First-principles data

Within PBEsol on HSE06 geometries, F on O's site next to Hf on Zr's site in monoclinic ZrO2 [P21/c] (charge 0, spin 1/2, on the O site with 3 Zr at a mean 2.09 Å, about C1 symmetry, nucleus: Zr with 6 O at 2.12 to 2.26 Å and 1 F at 2.23 Å, with the most spin) (remark: hardly checked against measurements for such a metal; the orbital term is left out, and may be large; the isotropic part lacks core polarization) is found to have a ⁹¹Zr anisotropic hyperfine coupling constant b (A∥ = a + 2b) of -9.30 MHz.